Simulation summary

1. MnPd2Al4 [R-3m, No. 166], in the ferromagnetic phase: HSE06 hybrid DFT (remark: doubtful: it includes the strain energy of another functional's geometry) E_f -0.66 eV atom⁻¹
2. RhLi7 [Fm-3m, No. 225]: HSE06 hybrid DFT (remark: doubtful: it includes the strain energy of another functional's geometry) E_f -0.04 eV atom⁻¹
3. TiMn2Ga [P4/mmm]: MACE-MPA-0 (machine-learned potential) E_f -0.30 eV atom⁻¹
4. Y3Cu4Ge4 [Immm, No. 71]: HSE06 hybrid DFT E_f -0.73 eV atom⁻¹
5. In4Al3PAs6 [R3m, No. 160]: DFT-LDA (remark: doubtful: it includes the strain energy of another functional's geometry) E_f -0.32 eV atom⁻¹
6. Ca2PdCuP2 [P-6m2, No. 187]: DFT (PBEsol) E_f -0.97 eV atom⁻¹
7. MgYRh2Si2 [P-3m1, No. 164]: MACE-MPA-0 (machine-learned potential) E_f -0.89 eV atom⁻¹
8. Ti3Ni [I4/mmm, No. 139]: PET-OMat-S (machine-learned potential) E_f -0.09 eV atom⁻¹
9. In2Si5 [R-3m, No. 166]: RPA@r2SCAN (remark: doubtful: it includes the strain energy of another functional's geometry) E_f 0.52 eV atom⁻¹
10. Cu2ZnSi2 [C2/m]: DFT-LDA E_f 0.06 eV atom⁻¹
11. InAl3BN5 [Cm]: vdW-DF3-opt1 (remark: doubtful: it includes the strain energy of another functional's geometry) E_f -1.06 eV atom⁻¹
12. Zr4LiC2Bi [P-6m2, No. 187]: SOGGA (remark: doubtful: it includes the strain energy of another functional's geometry) E_f -0.55 eV atom⁻¹
13. Hf5Hg4Al [P4/mmm]: DFT (PBEsol) E_f -0.21 eV atom⁻¹
14. CsHgNO3Cl2 [P63/mmc, No. 194]: DFT (PBEsol) E_f -0.95 eV atom⁻¹
15. RuSn2 [I4/mcm, No. 140]: HSE06 hybrid DFT E_f -0.20 eV atom⁻¹
16. UPt2In [I4/mmm, No. 139]: DFT (PBEsol) E_f -0.49 eV atom⁻¹
17. Nb3WCo2Si4 [C2, No. 5]: N12 E_f -0.80 eV atom⁻¹
18. SiSb4Te7 [P-3m1]: DFT-LDA (remark: doubtful: it includes the strain energy of another functional's geometry) E_f -0.05 eV atom⁻¹
19. KTe3 [C2/m, No. 12]: vdW-DF-cx (remark: doubtful: it includes the strain energy of another functional's geometry) E_f -0.40 eV atom⁻¹
20. Ag2CuSiSTe3 [Cm, No. 8]: PET-MAD-S 1.6 (machine-learned potential) E_f -0.18 eV atom⁻¹
21. VTa2TiN4 [P3m1, No. 156]: WC (remark: doubtful: it includes the strain energy of another functional's geometry) E_f -1.55 eV atom⁻¹
22. orthorhombic LuGaO3: r2SCAN meta-GGA E_f -3.00 eV atom⁻¹
23. Fe3PtNi12 [P4/mmm]: PET-OMat-S (machine-learned potential) E_f -0.08 eV atom⁻¹
24. SrMg4Ag5 [P4/mmm, No. 123]: HSE06 hybrid DFT E_f -0.18 eV atom⁻¹